First-principles data

* greenockite (cadmium sulfide), biaxial ε∥ = +0.5%, (11-20) plane: r²SCAN energy relative to the unstrained cell 0.204 meV/atom, mean in-plane stress, positive in tension 0.400 GPa
* ZrO2 in P42/nmc, +2% uniaxial strain along [100]: PET-MAD-S 1.6+D3(BJ) (machine-learned potential) energy relative to the unstrained cell 3.630 meV/atom, uniaxial stress, positive in tension 5.063 GPa
* Sc4In3N7 in R3m, -3% strain applied along the [0001] axis: r²SCAN energy relative to the unstrained cell 12.07 meV/atom, uniaxial stress, positive in tension -10.71 GPa
* monoclinic arsenic telluride, biaxial ε∥ = +2%, (001) plane: LDA energy relative to the unstrained cell 4.000 meV/atom, mean in-plane stress, positive in tension 1.208 GPa
* TlSbF4 in C2, biaxial ε∥ = -1%, (001) plane: MACE-MPA-0 (machine-learned potential) energy relative to the unstrained cell 0.230 meV/atom, mean in-plane stress, positive in tension -0.159 GPa
* Na2ZnSiS2Se2 in Fmm2, biaxial ε∥ = -1.2%, (010) plane: WC energy relative to the unstrained cell 2.101 meV/atom, mean in-plane stress, positive in tension -1.146 GPa
* NaLiCdO2 in P3m1, biaxial ε∥ = +3%, (11-20) plane: MACE-MPA-0 (machine-learned potential) energy relative to the unstrained cell 7.355 meV/atom, mean in-plane stress, positive in tension 2.843 GPa
* In3Ga2P4As in Imm2, -1.5% equibiaxial strain in (001), other strain components zero: r2SCAN+rVV10 energy relative to the unstrained cell 5.698 meV/atom, mean in-plane stress, positive in tension -2.653 GPa
* InGaAl4N3P3 in Cm, +3% strain applied along the [100] axis: SevenNet-l3i5 (machine-learned potential) energy relative to the unstrained cell 4.315 meV/atom, uniaxial stress, positive in tension 2.929 GPa
* orthorhombic chromium monoboride, shear strain of +1.2% between the [100] and [010] directions: SevenNet-l3i5 (machine-learned potential) energy relative to the unstrained cell 0.554 meV/atom, shear stress 1.798 GPa
* BaTiP2S8 in P-3, +1.5% biaxial strain in the (0001) plane: r²SCAN energy relative to the unstrained cell 2.662 meV/atom, mean in-plane stress, positive in tension 1.258 GPa
* Pb5SnS5Se in P3m1, +3.6% equibiaxial strain in (0001), other strain components zero: LDA energy relative to the unstrained cell 26.89 meV/atom, mean in-plane stress, positive in tension 4.348 GPa
* InAlPSb in Pmm2, -2% biaxial strain in the (001) plane: PBEsol+D3(BJ) energy relative to the unstrained cell 5.944 meV/atom, mean in-plane stress, positive in tension -1.837 GPa
* CdZnSe2 in R3m, biaxial ε∥ = -1%, (0001) plane: PBEsol energy relative to the unstrained cell 1.833 meV/atom, mean in-plane stress, positive in tension -1.002 GPa
* WMo2S5Te in P3m1, -0.5% biaxial strain in the (0001) plane: r2SCAN+D3(BJ) energy relative to the unstrained cell 0.766 meV/atom, mean in-plane stress, positive in tension -1.339 GPa
* Al3PAs2 in I-4m2, biaxial ε∥ = +0.8%, (110) plane: PET-OMat-S+D3(BJ) (machine-learned potential) energy relative to the unstrained cell 0.939 meV/atom, mean in-plane stress, positive in tension 0.867 GPa
* SnGe3S4 in Pm, biaxial ε∥ = +2.4%, (001) plane: rVV10 energy relative to the unstrained cell 6.432 meV/atom, mean in-plane stress, positive in tension 1.736 GPa
* LiTlS in P3m1, +2.25% shear strain between [0001] and [1-100]: MS1 energy relative to the unstrained cell -1.702 meV/atom, shear stress -0.072 GPa
* MgHg2ZnSe4 in R3m, +2.4% strain applied along the [0001] axis: LDA energy relative to the unstrained cell 2.961 meV/atom, uniaxial stress, positive in tension 1.581 GPa
* Fe3Ge in Fm-3m, +1.2% uniaxial strain along [111]: MACE-MPA-0 (machine-learned potential) energy relative to the unstrained cell 1.507 meV/atom, uniaxial stress, positive in tension 3.316 GPa
* wurtzite InAs in P63mc, -4.5% biaxial strain in the (0001) plane: r2SCAN+D4 energy relative to the unstrained cell 49.64 meV/atom, mean in-plane stress, positive in tension -6.589 GPa
* Ba2ScBiO6 in R-3, +1% biaxial strain in the (0001) plane: PBEsol energy relative to the unstrained cell 2.393 meV/atom, mean in-plane stress, positive in tension 2.613 GPa
* VGa in Cmcm, biaxial ε∥ = -0.75%, (001) plane: CHGNet 0.3.0 (machine-learned potential) energy relative to the unstrained cell 0.668 meV/atom, mean in-plane stress, positive in tension -1.082 GPa
* zinc tin phosphide (ZnSnP2) in P-4m2, biaxial ε∥ = +1%, (001) plane: PBEsol energy relative to the unstrained cell 1.408 meV/atom, mean in-plane stress, positive in tension 1.065 GPa